C<sub>12</sub>H<sub>14</sub>Cl<sub>4</sub>N<sub>4</sub>O<sub>2</sub>Pt (P-1), pressure: 6 GPa by r2SCAN+D3(BJ) (remark: doubtful) → hole mass (harmonic mean over directions) 5.603 m_e
face-centered cubic zirconium by DFT (PBEsol) → bulk modulus 96 GPa [lab value: Zr (P63/mmc): bulk modulus 89 GPa]